Computed values

r2SCAN meta-GGA gives the Hf-Zn-Ga compound Hf₂Zn₃Ga [Fmmm, orthorhombic] an ε_2 at 0.5 eV excluding the intraband (Drude) term of 35, an ε_2 at 0.75 eV excluding the intraband (Drude) term of 26, an ε_2 at 1 eV excluding the intraband (Drude) term of 21, an ε_2 at 1.25 eV excluding the intraband (Drude) term of 23, an ε_2 at 1.5 eV excluding the intraband (Drude) term of 22 and an ε_2 at 2 eV excluding the intraband (Drude) term of 17.

r2SCAN meta-GGA gives the Ba-Sn compound BaSn₂ [I4₁/amd, tetragonal] a Ba 5d partial density of states at the Fermi level per eV per Ba atom of 0.38, a Sn 5s partial density of states at the Fermi level per eV per Sn atom of 0.076 and a Sn 5p partial density of states at the Fermi level per eV per Sn atom of 0.39.

r²SCAN+U predicts that Li₃Ti₃VO₈ (lithium titanium vanadium oxide) [C2/m, monoclinic] has a volume per atom of 10 Å^3/atom.

r2SCAN meta-GGA gives AgTaP₂O₆(P₂O₇) [P2₁2₁2₁, orthorhombic] a 4d-projected electron count per Ag site in the occupied bands of 9.9, an occupied Ag 4d band center relative to the valence band maximum of -0.54 eV, a 5d-projected electron count per Ta site in the occupied bands of 2.3, an occupied Ta 5d band center relative to the valence band maximum of -6.75 eV, a 3p-projected electron count per P site in the occupied bands of 1.0 and an occupied P 3p band center relative to the valence band maximum of -7.00 eV.

r2SCAN meta-GGA predicts that Mg₄Ir₇As₆ (magnesium iridium arsenide) [Im3̄m, cubic] has a wavelength of the reflectance dip of 460 nm and a reflectance at the dip of 40 %.

r2SCAN meta-GGA predicts that the Sr-Ag-Au compound Sr₇Ag₂Au₂ [Imm2, orthorhombic] has a Sr 4d partial density of states at the Fermi level per eV per Sr atom of 0.64, an Ag 4d partial density of states at the Fermi level per eV per Ag atom of 0.021 and an Au 5d partial density of states at the Fermi level per eV per Au atom of 0.033.

r²SCAN+rVV10 predicts that HgGeI2 [R3m] has a 5d-projected electron count per Hg site in the occupied bands of 10, an occupied Hg 5d band center relative to the valence band maximum of -4.79 eV, a 4s-projected electron count per Ge site in the occupied bands of 2.0, an occupied Ge 4s band center relative to the valence band maximum of -6.86 eV, a 4p-projected electron count per Ge site in the occupied bands of 1.9 and a 5p-projected electron count per I site in the occupied bands of 5.1.

r2SCAN meta-GGA predicts that the Ti-Pt-Zn compound Ti₃Pt₄Zn₂ [C2/m, monoclinic] has a d_NN(Ti–Pt) of 2.58 Å and a d_NN(Pt–Zn) of 2.59 Å.

r2SCAN meta-GGA predicts that BaCaPd₂P₂ (barium calcium palladium phosphide) [P3̄m1, trigonal] has a mean atoms-in-molecules (AIM) charge on Ba of 1.30 e, a mean atoms-in-molecules (AIM) charge on Ca of 1.46 e, a mean atoms-in-molecules (AIM) charge on Pd of -0.51 e and a mean atoms-in-molecules (AIM) charge on P of -0.87 e.

r2SCAN meta-GGA predicts that the Mg-Sn compound Mg₇Sn [P6̄m2, hexagonal] has a Sn 5s partial density of states at the Fermi level per eV per Sn atom of 0.046 and a Sn 5p partial density of states at the Fermi level per eV per Sn atom of 0.60.

r2SCAN meta-GGA gives Ba₂Cu₃O₄Br₂ [I4/mmm, tetragonal] a bulk elastic modulus of 56 GPa.

r2SCAN meta-GGA gives HfTiSi₂As₂ [P4mm, tetragonal] an ε_2 at 0.5 eV excluding the intraband (Drude) term of 32, an ε_2 at 0.75 eV excluding the intraband (Drude) term of 18, an ε_2 at 1 eV excluding the intraband (Drude) term of 18, an ε_2 at 1.25 eV excluding the intraband (Drude) term of 13, an ε_2 at 1.5 eV excluding the intraband (Drude) term of 12 and an ε_2 at 2 eV excluding the intraband (Drude) term of 15.